First-principles data

With DFT (LDA), we obtain for AuHfGeSi (space group P4/nmm, tetragonal) (keeping the HfCuGeSi lattice) a density of states within about 0.2 eV of the Fermi energy of 0.379 states/eV per atom.